Calculated properties

Compound; Symmetry; Method; 532 nm k value of the film; 532 nm refractive index (RI) of the film
CuLaBaTe₃; Pnma; r²SCAN with the gap of HSE06, with independent particles; 0.15; 3.22
Zn₃Rb₂S₄; Ibam; r²SCAN with the gap of HSE06, with independent particles; 0.00; 2.18
BaBi2O4; C2/m; r²SCAN with the gap of HSE06, with independent particles; 0.00; 2.04
β-Al₂Ca₃N₄; -; r²SCAN with the gap of HSE06, with independent particles; 0.00; 2.26
disodium tellurite (Na₂TeO₃); P3̄; r²SCAN with the gap of HSE06, with independent particles; 0.00; 1.83
Au₂BaO₄; I4₁/a; r²SCAN with the gap of HSE06, with independent particles; 0.00; 2.43
Ruddlesden–Popper Ti₃Sr₄O₁₀; -; r²SCAN with the gap of HSE06, with independent particles; 0.00; 2.24
TiSrN₂; P4/nmm; r²SCAN with the gap of HSE06, with independent particles; 0.34; 2.75
zincospiroffite (Zn₂Te₃O₈); -; r²SCAN with the gap of HSE06, with independent particles; 0.00; 2.04
Cd₇CaO₈; P6̄m2; r²SCAN with the gap of HSE06, with independent particles; 0.29; 2.29
Rb₂GeS₃; C2/m; r²SCAN with the gap of HSE06, with independent particles; 0.00; 1.99
gallium(III) nitride (GaN); -; r²SCAN with the gap of HSE06, with independent particles; 0.00; 2.31